Task: estimate the rev-vdW-DF2 result for the band of the antisymmetric C-H stretch of CH3 bonded to Si (6 modes per cell) at the reacting site after the step O-H* + SiMe3Cl → O-SiMe3* + HCl on hydroxylated α-Al2O3(0001), with 15.3 bridging OH per nm² (1.4 nm² cell) (remark: the product may have lower forms).
Answer: average length of the stretching bonds 1.103 Å

Q: What does rev-vdW-DF2 give for the band of the C-H stretch of CH2 bonded to C and N (the lower in wavenumber of 2 such; one mode per cell) at the reacting site after the step O-H* + Hf(NEtMe)4 → O-Hf(NEtMe)3* + HNEtMe on amorphous SiO$_{2}$ slab bearing 4.1 OH per square nanometer of surface (cell area 1.5 nm²) (remark: one small patch, and a learned potential made the glass; the product may have lower forms)?
A: The average length of the stretching bonds is 1.112 Å.

Task: estimate the DFT-PBEsol result for the band of the C-H stretch of CH2 bonded to C and N (the lower in wavenumber of 2 such; one mode per cell) at the reacting site after the step Si-H* + Hf(NEtMe)4 → Si-NEtMe* + HfH(NEtMe)3 on H-terminated Si(100)-(2×1) (one H per dimer atom) (cell area 1.2 nm²) (remark: the product may have lower forms).
Answer: average length of the stretching bonds 1.115 Å

Q: What does DFT-PBEsol give for the band of the Si-I stretch of I bonded to Si (mixed with the skeletal bend at SiH2 bonded to I and N; one mode per cell) at the reacting site after the step N-H* + SiH2I2 → N-SiH2I* + HI on (0001) surface of β-Si$_{3}$N$_{4}$ bearing 6.0 NH$_{2}$ and 6.0 NH per square nanometer (cell area 1.5 nm²) (remark: the product may have lower forms)?
A: The average length of the stretching bonds is 2.495 Å.